Simulation summary

| compound | case | theory | remark | result |
|---|---|---|---|---|
| α-cristobalite SiO2(101) with 4.9 single silanols per nm² | surface O atom (bonded to H and Si, and to Ti of the adsorbate; level with the adsorbate-free surface's top heavy atom) beside intact adsorbed TiI4, coverage 0.61 per nm² | HSE06 ΔSCF on r2SCAN+rVV10 geometries | its lab check passed, but had no case like this | O 1s core-electron binding energy (CEBE) from the adsorbate-free substrate's vacuum level on a scale anchored to one measured line 538.85 eV; O 1s binding energy shift relative to the substrate peak 0.90 eV |
| amorphous InGaZnO4 with 6.9 OH per nm² | O atom (in C6H17N2OZr; bonded to H and Zr, and to Zn of the surface; accepting an H bond from O, donating an H bond to O) of the adsorbed product of the step O-Zr(NEtMe)3* + H2O → O-Zr(NEtMe)2(OH)* + HNEtMe (earlier: Zr(NEtMe)4 binds at O-H and loses NEtMe as HNEtMe), coverage 0.86 per nm² | r2SCAN ΔSCF on r2SCAN+rVV10 geometries | its lab check passed, but had no case like this; one small patch, and a learned potential made the glass; the surface is metastable, as it has a lower form; the product may have lower forms | O 1s core-electron binding energy (CEBE) from the adsorbate-free substrate's vacuum level on a scale anchored to one measured line 535.83 eV; O 1s binding energy shift relative to the substrate peak 1.28 eV; initial-state contribution to the O 1s core-level shift relative to the substrate peak 0.45 eV; final-state relaxation term in BE(O 1s) − BE(substrate O 1s) 0.83 eV |
| non-crystalline Al₂O₃ carrying 7.2 OH per nm² of surface | surface O atom (bonded to H and 2 Al; donating an H bond to Br; 2.4 Å below the adsorbate-free surface's top heavy atom) beside reacted HBr (split into Br (with no bond to the surface) and H (on O)), 0.90 nm⁻² coverage | r2SCAN ΔSCF on r2SCAN+rVV10 geometries | its lab check passed, but had no case like this; one small patch, and a learned potential made the glass; the surface is metastable, as it has a lower form; other products may be lower | O 1s core-electron binding energy (CEBE) from the adsorbate-free substrate's vacuum level on a scale anchored to one measured line 538.07 eV; O 1s binding energy shift relative to the substrate peak 2.04 eV; initial-state contribution to the O 1s core-level shift relative to the substrate peak 1.52 eV; final-state relaxation term in BE(O 1s) − BE(substrate O 1s) 0.52 eV |
| hydroxylated m-HfO₂(1̄11) with terminal and bridging OH coverages of 2.3 and 2.3 nm⁻² | surface O atom (bonded to 3 Hf, and to Hf of the adsorbate; 1.1 Å below the adsorbate-free surface's top heavy atom) beside the adsorbed product of the step O-Hf(C5H5)(NMe2)2* + O3 → O-Hf(C5H5)(NMe2)(NMeCH2-OOOH)* (earlier: HfCp(NMe2)3 binds at O-H and loses NMe2 as HNMe2), 0.76 nm⁻² coverage | PBEsol ΔSCF on r2SCAN+rVV10 geometries | its lab check passed, but had no case like this; the product may have lower forms | O 1s core-electron binding energy (CEBE) from the adsorbate-free substrate's vacuum level on a scale anchored to one measured line 535.29 eV; O 1s binding energy shift relative to the substrate peak -0.06 eV |
| pristine MgO(100) | surface O atom (bonded to H and 5 Mg; donating an H bond to F; 0.1 Å above the adsorbate-free surface's top heavy atom) beside reacted HF (split into F (on Mg) and H (on O)), 0.71 nm⁻² coverage | PBEsol ΔSCF on r2SCAN+rVV10 geometries | its lab check passed, but had no case like this; other products may be lower | O 1s core-electron binding energy (CEBE) from the adsorbate-free substrate's vacuum level on a scale anchored to one measured line 535.75 eV; O 1s binding energy shift relative to the substrate peak 1.71 eV |
| Ir(111), with a quarter layer of O in fcc hollows (2×2) | O atom (bonded to H and C, and to Ir of the surface; donating an H bond to O) of intact adsorbed EtOH, coverage 0.98 per nm² | r2SCAN ΔSCF on r2SCAN+rVV10 geometries | - | O 1s XPS peak position on a Fermi-referenced binding-energy scale calibrated with one measured line 532.67 eV |
| (0001) surface of β-Si₃N₄ with NH₂ and NH coverages of 6.0 and 6.0 nm⁻² | O atom (in O2; bonded to O) of reacted O3 (split into O2 (on Si) and H2NO (with NH2 from the slab, with no bond to the surface)), 0.67 nm⁻² coverage | HSE06 ΔSCF on r2SCAN+rVV10 geometries | its lab check passed, but had no case like this; other products may be lower; less sure, as electrons probably drifted into a level that the hole pulls down | O 1s core-electron binding energy (CEBE) from the adsorbate-free substrate's vacuum level on a scale anchored to one measured line 535.79 eV |
| hydroxylated m-ZrO₂(001) slab with 7.5 bridge-bonded OH per nm² of surface | surface O atom (bonded to 4 Zr; 2.6 Å below the surface's top heavy atom; one of 8 alike) | PBEsol ΔSCF on r2SCAN+rVV10 geometries | its lab check passed, but had no case like this | O 1s core-electron binding energy (CEBE) relative to vacuum after calibration to a single measured line 535.54 eV; O 1s binding energy shift relative to the substrate peak 0.41 eV |
| bare CoSi2(111), ending in a Si-Co-Si trilayer | O atom (bonded to C and Si, and to Si of the surface; one of 3 alike) of intact adsorbed Si(OEt)4, coverage 0.91 per nm² | PBEsol ΔSCF on r2SCAN+rVV10 geometries | its lab check passed, but had no case like this | O 1s XPS peak position on a Fermi-referenced binding-energy scale calibrated with one measured line 532.76 eV |
| monoclinic ZrO2(010) between TiN(001) electrodes with 5.5 more O per nm² | O atom (bonded to 1 Ti at 1.98 Å and 2 Zr at 2.04 to 2.17 Å; 2.5 Å from the defect's centre; 1.9 Å into the monoclinic ZrO2(010) from the electrode's outer plane) at an O vacancy (2.0 Å into the monoclinic ZrO2(010) from the electrode's outer plane) in a stack | r2SCAN ΔSCF | atoms' shifts narrowly missed their lab check; one small model of the interface; includes a wider rearrangement of the stack; atoms move off their sites; the defect has rebonded away from its first site; the oxide's binding energies are probably too high | Fermi-level-referenced O 1s binding energy (calibrated with one measured line) 530.40 eV |
| hydroxylated wurtzite ZnO(0001) (5.6 bridging OH/nm²) | surface O atom (bonded to 4 Zn; 1.7 Å below the surface's top heavy atom; one of 6 alike) | r2SCAN ΔSCF on r2SCAN+rVV10 geometries | the slab has an unscreened polarization field | O 1s core-electron binding energy (CEBE) relative to vacuum after calibration to a single measured line 533.29 eV; final-state relaxation term in BE(O 1s) − BE(substrate O 1s) -0.07 eV |
| clean anatase-TiO₂(101) slab | surface O atom (bonded to H and 2 Ti; level with the adsorbate-free surface's top heavy atom) beside reacted hexafluoroacetylacetone (enol) (split into C5HF6O2 (on Ti) and H (on O)), 0.86 nm⁻² coverage | HSE06 ΔSCF on r2SCAN+rVV10 geometries | its lab check passed, but had no case like this; other products may be lower | O 1s core-electron binding energy (CEBE) from the adsorbate-free substrate's vacuum level on a scale anchored to one measured line 537.43 eV; O 1s binding energy shift relative to the substrate peak 1.79 eV |
| clean W(110) | O atom (in Cl2MoO; bonded to Mo, and to W of the surface) of the adsorbed product of the step MoO2Cl2 → MoOCl2* + O*, 0.88 nm⁻² coverage | r2SCAN ΔSCF on r2SCAN+rVV10 geometries | its lab check passed, but had no case like this; the product may have lower forms | O 1s XPS peak position on a Fermi-referenced binding-energy scale calibrated with one measured line 529.99 eV |
| (2×2)-O_hcp/Ru(0001) at θ_O = 0.25 | surface O atom (bonded to 3 Ru, and to B of the adsorbate; 0.1 Å above the adsorbate-free surface's top heavy atom) beside intact adsorbed BF3, 0.99 nm⁻² coverage | PBEsol ΔSCF on r2SCAN+rVV10 geometries | its lab check passed, but had no case like this | O 1s XPS peak position on a Fermi-referenced binding-energy scale calibrated with one measured line 531.03 eV |
| TiN(111) covered by 2/3 ML O + 1/3 ML OH, both on the N sites that continue the bulk lattice | surface O atom (bonded to 3 Ti, and to B of the adsorbate; level with the adsorbate-free surface's top heavy atom) beside intact adsorbed BF3, 1.08 nm⁻² coverage | r2SCAN ΔSCF on r2SCAN+rVV10 geometries | its lab check passed, but had no case like this; an idealized termination | O 1s XPS peak position on a Fermi-referenced binding-energy scale calibrated with one measured line 531.46 eV |
| monoclinic HfO2(010) between TiN(001) electrodes with 7.5 more O per nm² | O atom (bonded to 3 Hf at 2.04 to 2.11 Å; 2.5 Å from the defect's centre; 4.0 Å into the monoclinic HfO2(010) from the electrode's outer plane) at F on O's site (1.6 Å into the monoclinic HfO2(010) from the electrode's outer plane) in a stack | LAK ΔSCF on r2SCAN geometries | atoms' shifts narrowly missed their lab check; one small model of the interface; the oxide's binding energies are probably too high | Fermi-level-referenced O 1s binding energy (calibrated with one measured line) 530.73 eV |